DFT results

| compound | symmetry | functional | mean distance from Au to its 10 nearest neighbours [Å] |
|---|---|---|---|
| LuZrAu4 | C2/m | PBE | 2.971 |